r2SCAN predicts that a Sn-on-Hf substitution complexed with a Ba-on-Hf substitution (Sn_{Hf}–Ba_{Hf}) in baddeleyite-type HfO2 (net charge -2 e) (remark: such values missed their lab check, which had only other elements) has a Hf 4f binding energy shift from the defect-free crystal in the initial-state approximation, for one atom 3.0 Å from the defect centre (lower value of 2 site types at this distance) of -0.71 eV and a Hf 4f BE shift vs. defect-free bulk in the initial-state approximation (single atom 3.0 Å from the defect centre, higher-valued of 2 environments at this distance) of -0.43 eV.
r2SCAN gives an O-site vacancy complexed with a Ti-on-Hf substitution (V_{O}–Ti_{Hf}) in hafnon (HfSiO4) (net charge +2 e) (remark: such values missed their lab check, which had only other elements; the frozen core may make Hf's shifts 10 to 20% too large) a ΔEB(Hf 4f) w.r.t. perfect bulk (initial-state approx., 1 atom, 3.1 Å from defect center) of 0.71 eV.